Crystal; Symmetry; System; Theory; Result
Ge₃N₂; R3m, rhombohedral; -; vdW-DF-C09; density of states within about 0.2 eV of the Fermi level 0.242 states/eV per atom
GeC; F-43m, cubic; at the lattice parameters of SiC; SCAN; electron effective mass 0.30 m_e
Na4IrO4; I4/m; -3.6% uniaxial strain along [110]; DFT (LDA); volume 12 Å³/atom
HfWTi2Si4; Pm; -; SevenNet-l3i5 (machine-learned potential); lowest optical phonon at the zone centre (negative if imaginary) 105.0 cm⁻¹
Ni₃Fe; P4/mmm, tetragonal; -; vdW-DF2; computed band gap 0.0 eV
CuCo; P6₃/mmc, hexagonal; -; MEAM (force field); bulk modulus 197 GPa
Ga₆TeSe₂S₃; -; 2D form, uniaxial Δa/a_0 = -1.6%, with a the shortest lattice vector; DFT-r2SCAN; electron effective mass 0.20 m_e
CuBr₂; P2₁/c, monoclinic; -; SCAN; density of states within about 0.2 eV of the Fermi level 0.580 states/eV per atom